Relaxed structures from a DFT study of the etch step CHF3(g) → CHF2 (on 1 As) + F (on 1 In) (CHF3 breaking its C-F bond) on bare InAs(110)

They can include metastable forms, forms that only their symmetry keeps from distorting, and reference structures, such as a clean host or a free molecule. Many lattices were held, and may come from another functional. Learned potentials proposed many of the starting structures, and made any amorphous part.

A slab (30 As, 1 C, 3 F, 1 H and 30 In atoms), relaxed in r2SCAN+rVV10 with the first 24 atoms held:
65
Lattice="12.9027 0 0 0 12.1648 0 0 0 27.5" pbc="T T F"
As 2.15 1.718 6.001
As 6.451 1.719 6
As 10.752 1.718 6.001
As 2.151 7.801 6
As 6.451 7.801 6
As 10.752 7.801 6
In 0 0.429 6.723
In 4.301 0.43 6.723
In 8.601 0.43 6.723
In 0 6.512 6.723
In 4.301 6.512 6.723
In 8.602 6.512 6.723
In 2.15 3.001 8.326
In 6.451 3 8.326
In 10.753 3.001 8.326
In 2.151 9.083 8.326
In 6.451 9.083 8.326
In 10.752 9.083 8.326
As 0 4.536 8.421
As 4.301 4.535 8.42
As 8.602 4.535 8.42
As 0 10.617 8.421
As 4.301 10.618 8.421
As 8.602 10.618 8.421
As 2.15 1.546 10.566
As 6.453 1.543 10.559
As 10.749 1.542 10.565
In 0.004 6.083 10.563
In 4.31 6.085 10.558
In 8.611 6.091 10.559
As 2.157 7.632 10.565
As 6.458 7.641 10.571
As 10.761 7.64 10.566
In 0 12.156 10.57
In 4.299 12.157 10.572
In 8.599 12.152 10.572
As 0.004 4.528 12.699
As 4.311 4.517 12.684
As 8.614 4.551 12.702
As 0.006 10.615 12.722
As 4.305 10.634 12.731
As 8.603 10.619 12.728
In 2.154 2.993 12.809
In 6.474 3.003 12.787
In 10.754 3 12.799
In 2.162 9.088 12.802
In 6.446 9.091 12.814
In 10.755 9.086 12.808
In 0.016 0.433 14.417
In 4.325 0.443 14.449
In 8.611 0.443 14.419
In 4.309 6.477 14.387
In 8.606 6.512 14.418
In 12.881 6.493 14.403
As 2.159 1.732 15.142
As 10.768 1.727 15.133
As 6.476 1.76 15.12
As 2.151 7.759 15.107
As 6.441 7.788 15.137
As 10.754 7.808 15.144
F 4.809 11.075 16.639
H 3.932 9.26 16.755
C 3.996 10.2 17.307
F 2.799 10.78 17.415
F 4.509 10.032 18.522

A slab (30 As, 1 C, 3 F, 1 H and 30 In atoms), relaxed in r2SCAN+rVV10 with the first 24 atoms held:
65
Lattice="12.9027 0 0 0 12.1648 0 0 0 27.5" pbc="T T F"
As 2.15 1.718 6.001
As 6.451 1.719 6
As 10.752 1.718 6.001
As 2.151 7.801 6
As 6.451 7.801 6
As 10.752 7.801 6
In 0 0.429 6.723
In 4.301 0.43 6.723
In 8.601 0.43 6.723
In 0 6.512 6.723
In 4.301 6.512 6.723
In 8.602 6.512 6.723
In 2.15 3.001 8.326
In 6.451 3 8.326
In 10.753 3.001 8.326
In 2.151 9.083 8.326
In 6.451 9.083 8.326
In 10.752 9.083 8.326
As 0 4.536 8.421
As 4.301 4.535 8.42
As 8.602 4.535 8.42
As 0 10.617 8.421
As 4.301 10.618 8.421
As 8.602 10.618 8.421
As 2.156 7.593 10.525
In 4.306 0.011 10.565
In 12.894 0.008 10.569
As 10.733 1.542 10.561
As 2.147 1.56 10.573
As 6.461 1.55 10.559
In 4.331 6.074 10.56
In 8.604 6.065 10.577
In 12.887 6.075 10.561
As 6.465 7.637 10.579
As 10.747 7.633 10.575
In 8.592 12.14 10.585
In 2.193 9.212 12.603
As 0.008 4.487 12.678
As 4.308 4.491 12.685
As 8.582 4.515 12.718
As 12.894 10.642 12.724
As 4.324 10.707 12.722
In 6.446 2.921 12.845
In 10.737 2.969 12.814
In 6.416 9.122 12.799
In 10.747 9.102 12.801
As 8.592 10.631 12.761
In 2.169 2.921 12.879
In 4.558 6.393 14.407
In 12.652 6.398 14.388
In 8.582 6.491 14.407
In 0.04 0.421 14.487
In 8.584 0.452 14.484
As 2.152 7.507 14.69
In 4.303 0.205 14.801
As 2.164 1.722 15.201
As 6.44 1.727 15.177
As 10.768 1.716 15.151
As 10.691 7.843 15.176
As 6.496 7.869 15.186
F 1.01 9.662 16.005
C 2.072 8.815 16.22
F 4.268 10.868 16.163
H 2.985 9.417 16.312
F 1.816 8.146 17.372

A slab (30 As, 1 C, 3 F, 1 H and 30 In atoms), relaxed in r2SCAN+rVV10 with the first 24 atoms held:
65
Lattice="12.9027 0 0 0 12.1648 0 0 0 27.5" pbc="T T F"
As 2.15 1.718 6.001
As 6.451 1.719 6
As 10.752 1.718 6.001
As 2.151 7.801 6
As 6.451 7.801 6
As 10.752 7.801 6
In 0 0.429 6.723
In 4.301 0.43 6.723
In 8.601 0.43 6.723
In 0 6.512 6.723
In 4.301 6.512 6.723
In 8.602 6.512 6.723
In 2.15 3.001 8.326
In 6.451 3 8.326
In 10.753 3.001 8.326
In 2.151 9.083 8.326
In 6.451 9.083 8.326
In 10.752 9.083 8.326
As 0 4.536 8.421
As 4.301 4.535 8.42
As 8.602 4.535 8.42
As 0 10.617 8.421
As 4.301 10.618 8.421
As 8.602 10.618 8.421
As 2.149 1.542 10.559
As 6.452 1.548 10.566
As 10.751 1.542 10.563
In 4.3 6.084 10.56
In 8.598 6.08 10.565
In 12.9 6.085 10.562
As 2.149 7.636 10.569
As 6.45 7.635 10.565
As 10.747 7.634 10.565
In -0.001 12.154 10.569
In 4.302 12.158 10.57
In 8.599 12.157 10.571
As 4.299 4.516 12.686
As 8.598 4.529 12.704
As 12.895 4.538 12.702
As 0.002 10.615 12.722
As 4.3 10.633 12.725
As 8.599 10.621 12.725
In 2.136 2.998 12.79
In 6.452 2.988 12.812
In 10.749 2.997 12.797
In 2.16 9.087 12.81
In 6.445 9.091 12.799
In 10.751 9.086 12.803
In 4.28 0.433 14.45
In 8.587 0.435 14.429
In 12.899 0.437 14.411
In 0.002 6.504 14.409
In 4.302 6.476 14.386
In 8.628 6.495 14.408
As 6.44 1.731 15.146
As 10.745 1.726 15.132
As 2.131 1.752 15.123
As 2.166 7.779 15.13
As 6.456 7.766 15.106
As 10.761 7.805 15.138
F 3.784 10.987 16.585
H 4.731 9.232 16.889
C 4.609 10.214 17.352
F 5.778 10.853 17.445
F 4.063 10.132 18.562

A slab (30 As, 1 C, 3 F, 1 H and 30 In atoms), relaxed in r2SCAN+rVV10 with the first 24 atoms held:
65
Lattice="12.9027 0 0 0 12.1648 0 0 0 27.5" pbc="T T F"
As 2.15 1.718 6.001
As 6.451 1.719 6
As 10.752 1.718 6.001
As 2.151 7.801 6
As 6.451 7.801 6
As 10.752 7.801 6
In 0 0.429 6.723
In 4.301 0.43 6.723
In 8.601 0.43 6.723
In 0 6.512 6.723
In 4.301 6.512 6.723
In 8.602 6.512 6.723
In 2.15 3.001 8.326
In 6.451 3 8.326
In 10.753 3.001 8.326
In 2.151 9.083 8.326
In 6.451 9.083 8.326
In 10.752 9.083 8.326
As 0 4.536 8.421
As 4.301 4.535 8.42
As 8.602 4.535 8.42
As 0 10.617 8.421
As 4.301 10.618 8.421
As 8.602 10.618 8.421
In 4.303 0.003 10.559
As 10.75 1.547 10.565
As 2.15 1.552 10.567
As 6.452 1.556 10.57
In 0 6.075 10.568
In 4.303 6.079 10.566
In 8.605 6.076 10.567
As 2.15 7.627 10.562
As 6.456 7.628 10.562
As 10.753 7.63 10.564
In 0 12.161 10.567
In 8.598 12.162 10.568
As 0 4.536 12.716
As 4.301 4.547 12.719
As 8.604 4.539 12.718
As 0 10.618 12.713
As 4.304 10.601 12.683
As 8.601 10.621 12.715
In 2.154 3.008 12.805
In 6.45 3.011 12.808
In 10.752 3 12.802
In 2.148 9.079 12.799
In 6.457 9.076 12.8
In 10.751 9.085 12.801
In 0.003 0.427 14.416
In 4.306 0.391 14.392
In 8.601 0.432 14.419
In 0 6.517 14.41
In 4.3 6.528 14.417
In 8.601 6.521 14.414
As 2.165 1.71 15.119
As 6.439 1.715 15.122
As 10.756 1.722 15.136
As 2.145 7.815 15.138
As 6.453 7.816 15.141
As 10.754 7.81 15.134
F 4.302 11.113 16.683
H 4.046 0.696 17.656
C 3.997 11.783 17.834
F 2.774 11.407 18.201
F 4.869 11.398 18.761

A slab (30 As, 1 C, 3 F, 1 H and 30 In atoms), relaxed in r2SCAN+rVV10 with the first 24 atoms held:
65
Lattice="12.9027 0 0 0 12.1648 0 0 0 27.5" pbc="T T F"
As 2.15 1.718 6.001
As 6.451 1.719 6
As 10.752 1.718 6.001
As 2.151 7.801 6
As 6.451 7.801 6
As 10.752 7.801 6
In 0 0.429 6.723
In 4.301 0.43 6.723
In 8.601 0.43 6.723
In 0 6.512 6.723
In 4.301 6.512 6.723
In 8.602 6.512 6.723
In 2.15 3.001 8.326
In 6.451 3 8.326
In 10.753 3.001 8.326
In 2.151 9.083 8.326
In 6.451 9.083 8.326
In 10.752 9.083 8.326
As 0 4.536 8.421
As 4.301 4.535 8.42
As 8.602 4.535 8.42
As 0 10.617 8.421
As 4.301 10.618 8.421
As 8.602 10.618 8.421
In -0.001 0.003 10.562
In 4.302 0.002 10.56
In 8.599 0 10.564
As 2.151 1.554 10.57
As 6.451 1.555 10.566
As 10.75 1.552 10.565
In 0.003 6.072 10.57
In 4.303 6.073 10.574
In 8.601 6.074 10.57
As 2.152 7.625 10.558
As 6.453 7.628 10.564
As 10.754 7.624 10.561
As 0.005 4.533 12.722
As 8.602 4.538 12.724
As 4.303 4.554 12.735
As 4.302 10.596 12.684
As 8.601 10.609 12.698
As 12.899 10.624 12.701
In 2.163 3.007 12.81
In 6.446 3.01 12.8
In 10.754 3.004 12.803
In 2.138 9.082 12.788
In 6.454 9.068 12.808
In 10.754 9.08 12.795
In 0.005 0.425 14.41
In 4.305 0.394 14.382
In 8.633 0.412 14.397
In 0.001 6.521 14.412
In 8.596 6.521 14.424
In 4.285 6.524 14.459
As 2.171 1.698 15.13
As 6.461 1.678 15.102
As 10.763 1.723 15.136
As 2.131 7.841 15.124
As 6.451 7.818 15.148
As 10.751 7.811 15.129
F 3.797 4.981 16.65
H 4.705 3.18 16.753
C 4.558 4.085 17.348
F 5.722 4.68 17.618
F 3.925 3.832 18.489
